Simulation summary

Formula  Case  Theory  Remark  Segregation energy at the most stable site, relative to a substitutional site in bulk CoSi₂ (negative = favorable segregation) [eV]
Ni-for-Si substitution at the Σ11 (113)[11̄0] symmetric tilt grain boundary in cubic fluorite-type CoSi₂  Γ = 1/0.94 atoms/nm²  DFT (PBEsol)  not checked against measurements  -1.42